Calculated properties

Q: What does ωB97M-V//ωB97X-D3(BJ) give for the gas-phase dissociative ionization e⁻ + S(NEtMe)2 → S(NEtMe)⁺ + NEtMe + 2 e⁻ (remark: not checked against measurements)?
A: The thermochemical threshold energy at 0 K is 9.58 eV.

Task: estimate the r²SCAN-D4//ωB97X-D3(BJ) result for the gas-phase dissociative electron attachment e⁻ + Hf(NHtBu)(OMe)3 → Hf(OMe)3 + NHtBu⁻ (remark: not checked against measurements).
Answer: thermochemical threshold energy at 0 K 3.43 eV

Q: What does binary-encounter-Bethe (BEB) theory on G0W0 levels//ωB97X-D3(BJ) give for gaseous GeMe(OMe)3 (name: trimethoxy(methyl)germane) (remark: not checked against measurements)?
A: The electron energy at the peak of the ionization cross section is 80 eV.

Q: What does harmonic transition-state theory on RPBE//rev-vdW-DF2 give for the reaction [CH3][N]1[SiH2]2[N]([CH3])[C]12[CH3]* → cyclo[C(CH3)N(CH3)SiH2N(CH3)]* on Ni/Si-terminated NiSi(010) (axes b < a < c) (remark: a bond is so stretched that an adsorbate may be little more than its pieces; further bonds break past the saddle)?
A: The log10 of the forward rate constant in s⁻¹ (200 °C) is 8.8, the log10 of the forward rate constant in s⁻¹ (300 °C) is 9.6 and the log10 of the forward rate constant in s⁻¹ (400 °C) is 10.2.